First-principles data

With DFT-r2SCAN, we obtain for a Zn atom (bonded to 4 O; 2.40 Å from the defect) at interstitial H (charge -1; as a hydroxyl; nearest metals Zn at 2.3 Å, Zn at 2.4 Å, In at 2.4 Å, Zn at 2.5 Å and Ga at 3.3 Å) in amorphous In-Ga-Zn oxide (In:Ga:Zn = 2:1:2) (remark: not checked against measurements; a learned potential made the glass; it may ionize in a larger cell; metals trap two of the electrons, and in HSE06 such forms are almost never as stable as charge +1; without the cell's charged background, about 0.2 eV higher per unit of positive charge; with the core hole its sign may differ) an initial-state contribution to the Zn 1s binding energy shift from the average over Zn atoms in the defect-free film of 0.01 eV and a defect-induced initial-state shift in the Zn 1s binding energy of the same atom of 0.15 eV.
Calculations on the band of the rock of CH3 bonded to C (mixed with the rock of CH2 bonded to C and O; the 3rd highest in wavenumber of 3 such; one mode per cell) at the reacting site after the step O-H* + SiMe3(OEt) → O-SiMe2(OEt)* + CH4 on amorphous SiO2 with 4.1 OH per nm² (1.5 nm² cell) with DFT-PBEsol (remark: such values missed their lab check in r2SCAN+rVV10; one small patch, and a learned potential made the glass; the product may have lower forms) yield a harmonic normal-mode frequency of 773 1/cm.
Calculations on the gas-phase oxidative addition WCp2 + CH3OH → WH(CH3O)Cp2 with transition-state theory with Eckart tunneling on ωB97M-V//ωB97X-D3(BJ) (remark: this method missed its lab check on rates; needs a change of spin, so may be far slower; another path, which needs no crossing of spins, may set the rate; may be far slower at low pressure; strong spin-orbit coupling is left out) yield a base-10 logarithm of the high-pressure-limit probability of reaction per collision on the singlet potential energy surface at 100 °C of -9.3, a base-10 logarithm of the high-pressure-limit probability of reaction per collision on the singlet potential energy surface at 200 °C of -8.6, a base-10 logarithm of the high-pressure-limit probability of reaction per collision on the singlet potential energy surface at 300 °C of -8.0 and a base-10 logarithm of the high-pressure-limit probability of reaction per collision on the singlet potential energy surface at 400 °C of -7.6.
With DFT-r2SCAN, we obtain for the silver interstitial in rutile GeO₂ (space group #136) (at the lowest point of the migration energy curve) (remark: a rival form or path lies close; not checked against measurements) a charge-state +1 relaxation volume, Fermi level pinned to the valence band edge of 21.2 Å3 and a ΔV_rel (q = +1, EF = EC) of 29.4 Å3.
Calculations on the nitrogen vacancy with an added oxygen atom near the interface of Si₃N₄ deposited on the polar faces of GaN (1.4 Å into amorphous Si₃N₄ from interface 2 (N face, (0001̄), of GaN)) with DFT-HSE06 (remark: one site in one model; not checked against measurements) yield an oxygen binding energy (positive when bound, relative to the free atom) for a charge-conserving reaction at q = +1 of 7.52 eV, an oxygen binding energy (positive when bound, relative to the free atom) for a charge-conserving reaction at q = 0 of 7.14 eV, an oxygen binding energy (positive when bound, relative to the free atom) for a charge-conserving reaction at q = -1 of 7.95 eV, an E_bind(O) (relative to the isolated atom, εF at the VBM of GaN, positive if exothermic) of 7.52 eV, a BE w.r.t. free O atom (positive = bound, midgap EF in GaN) of 7.52 eV and an energy gain on capture of a neutral O atom from vacuum (Fermi level at the GaN conduction-band minimum, positive if exothermic) of 7.95 eV.
With harmonic transition-state theory on rev-vdW-DF2, we obtain for the reaction AlH(CH3)2* → Al(CH3)2* + H* on Al-terminated γ-TiAl(110) precovered with 4.4 N(CH3)2 per nm² (A = 1.37 nm²) (remark: this method missed its lab check on clean surfaces' barriers; the layer rearranges into a higher form than its reference, and a lower one may exist) a log10 kb (s⁻¹ per site, unit coverages) at 300 °C of 5.8 and a base-10 logarithm of the reaction probability per incident gas molecule at 300 °C, if not blocked by the layer of 0.0.
With HSE06 ΔSCF on r2SCAN+rVV10 geometries, we obtain for a C atom (bonded to H and 2 C; C-C 1.38 to 1.45 Å) of intact adsorbed Pt(MeCp)Me3 on amorphous InGaZnO₄ surface at a coverage of 6.9 OH per nm² (at a coverage of 0.86/nm²) (remark: its lab check passed, but had no case like this; one small patch, and a learned potential made the glass; the surface is metastable, as it has a lower form; partly dissociated, with a bond stretched by over 18%; a bond of the surface opens) a C 1s BE (vs. E_vac of the adsorbate-free surface, one-point calibration to experiment) of 288.72 eV.
Calculations on the reaction Si(SiH3)4(g) → Si(SiH3)3* + SiH3* (dissociative adsorption) at two bonded surface atoms (bare Ge and bare Ge) on Ge(110) surface with all other surface sites capped by H (surface supercell of 1.36 nm²) with transition-state theory on HSE06-D3(BJ)//r2SCAN+rVV10 with a ωB97M-V cluster correction (remark: r2SCAN+rVV10 missed its lab check on barriers) yield a log₁₀ of the first-order rate constant for reaction from the adsorbed state, in s⁻¹, at 300 °C of 2.0, a log₁₀ of the first-order rate constant for reaction from the adsorbed state, in s⁻¹, at 400 °C of 3.6 and a log₁₀ of the first-order rate constant for reaction from the adsorbed state, in s⁻¹, at 500 °C of 4.8.
Calculations on titanium-site copper in anatase (TiO₂) (M_tot = 4 μ_B at q = +1, M_tot = 3 μ_B at q = 0) with DFT-HSE06 (remark: the same atoms are lower as another defect; the host itself traps this carrier about as well) yield a trap level Et − Ev (+/0) of 0.80 eV and a trap depth Ec − Et (+/0) of 2.88 eV.
Calculations on layered hexagonal (held flat) ZnO with Be on 25% of the cation sites (clamped to the wurtzite phase's (0001) plane at +1% biaxial strain, one quasi-random Zn36Be12O48 cell) with HSE06 on r2SCAN+rVV10 geometries (remark: not checked against measurements) yield a ΔE relative to the wurtzite film of 208.3 meV per formula unit.
Calculations on a C atom (in C12H10Co2O6; bonded to O, C and 2 Co) of reacted dicobalt hexacarbonyl tert-butylacetylene (rearranged) on Mo(110)-(2×1) with 0.5 ML of O in threefold hollow sites (at a coverage of 0.55/nm²) with PBEsol ΔSCF on r2SCAN+rVV10 geometries (remark: its lab check passed, but had no case like this; other products may be lower) yield a BE(C 1s) relative to the Fermi edge with single-line experimental calibration of 285.48 eV.
With PBEsol on rescaled r2SCAN geometries, we obtain for the V_Si–F complex in CoSi₂ (space group #225) (relative to the vacancy-free host, F adjacent to 1 Si and 2 Co, HF as F source and H₂ as by-product, pure Si as reservoir for the removed Si) (remark: not checked against measurements) a solution energy without ZPE correction of 3.64 eV and a zero-point-corrected dissolution energy (zero-point term from r²SCAN) of 3.59 eV.
Calculations on the gas-phase dissociation AlCl2(iPr-amd) → AlCl(iPr-amd) + Cl (iPr-amd: N,N'-diisopropylacetamidinato) with ωB97M-V//ωB97X-D3(BJ) (remark: not checked against measurements) yield a BDE at 0 K of 5.51 eV.
With DFT-HSE06, we obtain for Zr-doped wurtzite ZnO with Zr on 2.08% of cation sites and charge-compensating vacancies on 2.08% of cation sites (fully relaxed, single Zn₄₆ZrO₄₈ SQS) (remark: not checked against measurements) an open-circuit longitudinal sound velocity along the c axis of 6.07 km s⁻¹.
Calculations on the complex formed by gallium-site iron and a nitrogen self-interstitial in wurtzite GaN (charge 0, spin 2, about Cs symmetry, nucleus: Ga with 4 N at 1.86 to 1.92 Å, 3.49 Å from the atom with the most spin) with r2SCAN on HSE06 geometries yield a ⁶⁹Ga nuclear quadrupole coupling eQV_zz/h of 26.3 MHz and a Voronoi atomic spin population ρ of -0.002 electrons.
Calculations on the band of the rock of GeH3 bonded to Ge (2 modes per cell) at the reacting site after the step Ge2H6(g) → Ge2H5* + H* (at the two atoms of one dimer (bare Si and bare Si)) on Si(001)-2×1 with all other surface sites capped by H (simulation cell of 2.4 nm²) with rev-vdW-DF2 (remark: not checked against measurements; the product may have lower forms) yield an IR intensity per cell from the dynamic dipole normal to the surface of 7.9 km/mol.
Calculations on Se-substituted tetragonal HfO₂ (P42/nmc) with Se on 1.56% of the anion sites (variable-cell relaxation to zero stress, Hf₃₂O₆₃Se supercell) with DFT-PBEsol (remark: not checked against measurements; the tetragonal cell is distorted, and is tetragonal only on average) yield a min(apc, bpc, cpc) of 5.093 Å, a length of the middle pseudocubic axis of 5.122 Å and a longest pseudocubic lattice parameter of 5.260 Å.
Calculations on gaseous MoCp(NH2) (name: amido(cyclopentadienyl)molybdenum) with binary-encounter-Bethe (BEB) theory on G0W0 levels//ωB97X-D3(BJ) (remark: not checked against measurements) yield a total electron impact ionisation cross-section at 50 eV of 22.2 Å², a total electron impact ionisation cross-section at 70 eV of 22.9 Å², a total electron impact ionisation cross-section at 100 eV of 22.0 Å², a total electron impact ionisation cross-section at 200 eV of 17.1 Å², a total electron impact ionisation cross-section at 500 eV of 9.94 Å² and a total electron impact ionisation cross-section at 1000 eV of 6.00 Å².
Calculations on a C atom (bonded to 3 H and Pt, and to Ru of the surface) of intact adsorbed Pt(MeCp)Me3 on (0001) face of ruthenium with 25% of its hcp hollows filled by oxygen in a 2×2 superstructure (at a coverage of 0.99/nm²) with r2SCAN ΔSCF on r2SCAN+rVV10 geometries (remark: not checked against measurements; partly dissociated, with a bond stretched by over 18%) yield a C 1s binding energy plus the adsorbate-free surface's work function, minus the 1s binding energy of C bonded to 3 H and Pt in gas-phase Pt(MeCp)Me3 of -0.85 eV and an initial-state part of the C 1s shift (relative to C bonded to 3 H and Pt in gaseous Pt(MeCp)Me3, after adding the adsorbate-free surface's work function) of 1.75 eV.
Calculations on the platinum interstitial in alpha-Al₂O₃ (M_tot = 0 μ_B at q = +4, M_tot = 1 μ_B at q = +3) with DD-r2SCAN (remark: the same atoms are lower as another defect; an unsure charge correction; such values missed their lab check) yield an E_rel (q = +4, from the q = +3 geometry) of 1.85 eV, a Huang-Rhys parameter for charge state +4, from the relaxed geometry of charge state +3 of 23, an energy of the effective phonon mode at charge +4, 1D configuration coordinate for the +4/+3 transition of 73 meV, an E_rel (q = +3, from the q = +4 geometry) of 1.93 eV, a Huang-Rhys parameter for charge state +3, from the relaxed geometry of charge state +4 of 27 and an energy of the effective phonon mode at charge +3, 1D configuration coordinate for the +4/+3 transition of 67 meV.
Calculations on SiH₂Cl₂ adsorbed on the (101̄0) face of β-Si₃N₄ carrying 4.5 × 10¹⁴ cm⁻² NH₂ and 4.5 × 10¹⁴ cm⁻² NH (non-dissociative adsorption, θ = 0.76 nm⁻²) with r2SCAN+rVV10 (remark: not checked against measurements) yield an E_ads (negative for stable adsorption) of -0.91 eV.
Calculations on gaseous Mn(allyl)2 (name: bis(allyl)manganese) with CCSD(T)//ωB97X-D3(BJ) (remark: not checked against measurements; a ground state's spin is unsure) yield a vertical ionization energy of 6.37 eV, an adiabatic ionisation potential (AIP) for forming the rearranged cation of 6.18 eV, an EA_adiab of 0.56 eV and a VDE (anion) of 0.86 eV.
With DFT-HSE06, we obtain for the complex formed by hafnium-site lanthanum and the hydrogen interstitial in hafnon (HfSiO₄) (charge -1, spin 1/2, about C1 symmetry, nucleus: O with 1 Si at 1.61 Å, 1 Hf at 2.11 Å and 1 La at 2.34 Å, 2.0 Å from the atom with the most spin) (remark: this charge is never the stable one) an isotropic hyperfine interaction with the oxygen-17 nucleus of -54.0 MHz, an A_dip(¹⁷O) (A∥ = A_iso + 2A_dip) of -12.0 MHz, an e²qQ/h for ¹⁷O of -3.15 MHz, an electric field gradient asymmetry parameter of 0.19, a Voronoi atomic spin population ρ of 0.068 electrons and a s-orbital spin population in the atom's PAW sphere of 0.006 electrons.
With rev-vdW-DF2, we obtain for subsurface interstitial P under the Si-terminated PtSi(011) surface (axes b < a < c, 1.3 P atoms/nm², most stable site up to 2.37 Å deep) (remark: metastable, as a structure with a displaced host atom lies over 1 eV lower) a P vibrational frequency (lowest of three modes, frozen lattice) of 232 1/cm, a second lowest of the three P normal-mode frequencies in a rigid host of 307 1/cm and a frequency ν of the stiffest of the three localized P modes with the host held fixed of 382 1/cm.
With rev-vdW-DF2//r2SCAN+rVV10, we obtain for the etch step PF3(g) → F (on 2 Mg) + PF2 (on 2 Mg and 1 O), with the surface's Mg-O parted (PF3 breaking its P-F bond) on adsorbate-free MgO(100) (in-plane cell area of 1.41 nm²) (remark: not checked against measurements; the path starts from an adduct; the product is barely a minimum; the saddle covers only a later part of the step; the saddle covers only part of the step; the saddle may be that of another motion) an Ea (reverse) of 0.00 eV.
Calculations on the nickel interstitial in zinc blende InP (electrically neutral) with r2SCAN + T-matrix (remark: not checked against measurements) yield a lowest resonance frequency in phonon scattering from the phase shifts, including broad resonances of 1.4 THz.
With HSE06 ΔSCF, we obtain for an In atom (bonded to 5 O at 2.09 to 2.25 Å; 2.4 Å from the defect's centre; 0.5 Å into the amorphous In3GaZn2O8 from the interface) at an O vacancy with added 2 H (charge +4; 2.1 Å into the amorphous In3GaZn2O8 from the interface) in a stack of amorphous HfO2 on amorphous In3GaZn2O8 (remark: atoms' shifts narrowly missed their lab check; one small model of the interface; includes a wider rearrangement of the stack; the passivant doesn't stay bonded at the defect) an In 3d XPS peak shift toward higher binding energy from the average position inside the amorphous In₃GaZn₂O₈ before the defect is introduced of 1.45 eV.
With r2SCAN-D4/SMD//B3LYP-D4, we obtain for the aqueous cleavage of the In-As bond of InCl2(H2O)-AsH2 (a cluster model of InAs) by H3PO4 (3 further explicit waters, etchant at 1 mol/L, a path on which the metal first binds the new group) (remark: this method missed its lab check; includes the metal's uptake of water; the metal may hold too few waters) a ΔG for forming the first intermediate, with the bond unbroken and a new non-water ligand on the metal, from the separate reactants at 25 °C of -17.2 kJ mol⁻¹ and a Gibbs free energy of TS2 (2 H transfers) relative to the separated reactants at 25 °C of 44.6 kJ mol⁻¹.
Calculations on the ligand transfer F* + B(NMe2)3 → NMe2* + BF(NMe2)2, which hands NMe2 to a top Ga atom (originally bonded to 3 F and 2 O) on fluorinated β-Ga2O3(010), with 11.6 F per nm² (1.37 nm² cell) with RPBE//r2SCAN+rVV10 (remark: not checked against measurements; the surface is metastable, as it has a lower form) yield an E(most strongly bound state found) − E(separated reactants) of -0.41 eV and a reaction energy from the most stable bound state found to the separated products of -0.40 eV.
With ωB97X-D3(BJ), we obtain for the gas-phase proton-transfer reaction Al(CH₃)₂Cl + PH₃ → Al(CH₃)₂(PH₂) + HCl a distance between the Al and Cl atoms of the reacting bond in the first reactant of 2.11 Å, an Al–Cl Mayer bond order in the first reactant (reacting bond) of 1.14, a Hirshfeld charge of Al in the first reactant of 0.58 e, a length of the reacting H–P bond in the second reactant of 1.42 Å and a MBO of the reacting H–P bond in reactant 2 of 0.98.
With HSE06 ΔSCF on r2SCAN geometries, we obtain for an O atom (neighbours In at 2.19 Å (which has 6 O), In at 2.19 Å (6 O), In at 2.26 Å (6 O), In at 2.39 Å (6 O); 2.49 Å from the defect) at interstitial H (charge -1; as H on metal; nearest metals Zn at 1.6 Å, In at 1.9 Å, Zn at 2.1 Å, Zn at 2.6 Å and Zn at 3.2 Å) in amorphous In-Zn oxide (In:Zn = 1:2) (remark: not checked against measurements; a learned potential made the glass; usually not the lowest form at this charge; without the cell's charged background, about 0.2 eV higher per unit of positive charge) an O 1s core-level binding energy shift relative to the O average in the defect-free film of -0.84 eV.
With transition-state theory on r2SCAN+rVV10, we obtain for an isolated Hf adatom on Al(111) (remark: this method missed its lab check on barriers) a rate constant k_hop(25 °C) per path, easiest direction of 1.6e+10 s⁻¹ and a rate constant k_hop(100 °C) per path, easiest direction of 3.7e+10 s⁻¹.